TlScF6 (space group #148), at 20 GPa by HISS -> calculated lowest direct bandgap 7.698 eV